Calculated properties

1. BaSc$_3$HfGeN$_3$ (Cmcm): r²SCAN ΔH$_f$ -1.61 eV atom⁻¹
2. Sr$_3$Mg$_4$Si$_4$ (I4/mmm): r²SCAN net magnetic moment μ 0.00 μB per atom
3. Zr8ON8 (P3m1): r²SCAN calculated density 6.86 g/cm^3, cohesive energy E$_c$ 7.05 eV atom⁻¹, electronic density of states at the Fermi level N(E$_F$) 0.212 per eV per atom
4. K5Na24 (I-43m): r²SCAN mean atomic volume 43.6 Å³/atom
5. Rb$_2$MgZn$_2$Si$_2$H$_{12}$ (R$\bar{3}$m), (0001) face: r²SCAN surface energy γ 0.01 J/m^2
6. Ti6Al2Ge4C3 (C2/c), (001) surface: r²SCAN workfunction 4.77 eV
7. Lu$_3$HfV$_4$O$_{12}$ (P2$_1$/m): r2SCAN+U bulk modulus 197 GPa
8. Pt$_2$NiGa (P4/mmm): r²SCAN shear modulus 93 GPa, elastic modulus (E) 244 GPa
9. Sm3Ni3Sb4 (I-43d), (110) surface: r²SCAN (remark: on (110), nearest to Ni) r2SCAN activation energy for dissociation of adsorbed NH$_3$ 1.09 eV, E$_{TS}$ for NH$_3$ dissociation in r2SCAN 0 eV
10. ScZrFe2RuAl (Cmc21): r²SCAN bulk modulus 136 GPa
11. LiVO$_2$(OH)$_2$ (C2): HSE06 theoretical smallest direct band-gap energy E$_g$,dir 4.93 eV
12. BiScSnO$_6$ (P4$_2$nm): G₀W₀@r2SCAN theoretical G0W0 band gap 2.62 eV
13. AlF$_3$ (Pmmn): r²SCAN shear modulus 48 GPa, elastic modulus (E) 104 GPa
14. HgMo$_2$Te$_4$ (P$\bar{3}$m1): HSE06 theoretical smallest direct band-gap energy E$_g$,dir 1.26 eV, theoretical E$_g$^SOC 1.05 eV
15. CH$_4$S$_6$ (R3): r2SCAN+rVV10 ΔH$_f$ -0.10 eV atom⁻¹
16. RbSrBi (P4/nmm), (001) face: r2SCAN+rVV10 VBM depth below vacuum 2.73 eV
17. FeGa$_7$(BAs$_4$O$_{16}$)(AsO$_4$)$_5$ (C2): r²SCAN calculated density 4.13 g/cm^3, energy relative to the most stable decomposition products 15 meV atom⁻¹, cohesive energy E$_c$ 4.57 eV atom⁻¹
18. NaLiTlMgSbSe$_4$ (R3m): DD-r2SCANH with spin-orbit coupling theoretical E$_g$ 1.11 eV
19. Zn2Al2S5 (P21), P on S's site: the study of a defect (r2SCAN, along one configuration coordinate) room-temperature spectral width of the acceptor emission 0.44 eV, Huang-Rhys factor of the defect 15.4
20. NaLa$_3$O$_5$ (R$\bar{3}$m): r²SCAN shear modulus 36 GPa, elastic modulus (E) 99 GPa
21. Bi$_3$SBr$_7$ (P3m1): the RPA on parting layers (on PBEsol's orbitals, with r2SCAN+D4's spacing and relaxation) RPA interlayer binding energy 10.1 meV Å⁻²
22. Ti$_2$TaC$_3$ (P$\bar{3}$m1): r²SCAN ΔH$_f$ -0.93 eV atom⁻¹
23. CaSbS$_2$F (P4/nmm): vdW-DF3-opt2 ΔH$_f$ -1.85 eV atom⁻¹
24. RbKNaBiTe3 (P213): G0W0 with spin-orbit coupling theoretical E$_g$ 2.35 eV